Calculated properties

According to DFT (PBEsol), Co3Pt2Si10 in C2/m has an average of the 8 shortest interatomic distances from the Pt site of 2.477 angstrom. At the DFT (PBE) level, Co3PtTe4 in P2/m shows an average of the 8 shortest interatomic distances from the Pt site of 2.760 angstrom. According to DFT (PBE), Co4PtSi10 in C2/m has an average of the 8 shortest interatomic distances from the Pt site of 2.497 angstrom.